{"formula": "OsCp2 adsorbed on α-cristobalite SiO2(101) with 4.9 single silanols per nm²", "case": "coverage 0.61 per nm², intact", "xc": "RPBE-D3//r2SCAN+rVV10", "remark": "the same calculation in r2SCAN+rVV10 missed its lab check", "adsorption energy (negative if bound) [eV]": -0.79}